DFT results

## a free-standing (100) film of 5 cation layers cut from monoclinic (P21/c) ZrO2, bare
one-shot HSE06 on r2SCAN+rVV10 orbitals and geometries results
remark: not checked against measurements
surface energy (mean of both faces): 1.85 J/m²
energy relative to the bulk monoclinic (P21/c) phase: 640.3 meV per cation

## free-standing Hf0.5Zr0.5O2 slab (parent phase: polar orthorhombic Pca21, orientation: (001), cation layers: 3), polar axis along c, alternating Hf and Zr planes, 1 OH⁻ adsorbed on the positive surface and 1 H⁺ on the negative surface per 26 Å² cell
r2SCAN on r2SCAN+rVV10 geometries results
remark: not checked against measurements
surface energy (mean of both faces, relative to the crystal and free H2O at 0 K): 1.28 J/m²
energy relative to the bulk monoclinic (P21/c) phase and free H2O at 0 K: 759.0 meV per cation
energy of the crystal that it was cut from relative to the bulk monoclinic (P21/c) phase: 55.3 meV per cation
energy change from the bare film (per pair of charges put on the faces, taking up H2O, negative if favorable): -3.368 eV

## free-standing (111) slab of nonpolar orthorhombic (Pbcn) HfO2 with 2 cation layers, clean slab, indexed to a 4.9 × 5.7 × 5.2 Å bulk cell
PBEsol on r2SCAN+rVV10 geometries results
remark: not checked against measurements
surface energy (mean of both faces): 1.35 J/m²
energy relative to the bulk monoclinic (P21/c) phase: 1143.3 meV per cation
energy of the crystal that it was cut from relative to the bulk monoclinic (P21/c) phase: 133.1 meV per cation
magnitude of the difference between its faces' vacuum levels: 0.00 eV